Computed values

With PBE, we obtain for zinc-blende AlAs (space group F-43m) a shear modulus of a randomly oriented polycrystal of 40.0 GPa, an isotropic Young's modulus of 100 GPa, an isotropic Poisson's ratio of 0.252, a C11 of 104 GPa, a C12 of 48.9 GPa and a C13 of 48.9 GPa. As measured, it has a shear modulus of 44 GPa, a Young's modulus of 116 GPa, a Poisson's ratio of 0.26 (zincblende), a C11 of 120.5 GPa (cubic, 298 K) and a C12 of 57.5 GPa (zincblende).
Calculations on spinel Cr2ZnO4 with SCAN yield a shear modulus of a randomly oriented polycrystal of 81.6 GPa, an isotropic Young's modulus of 216 GPa, an isotropic Poisson's ratio of 0.326, a C11 of 292 GPa, a C12 of 164 GPa and a C13 of 164 GPa.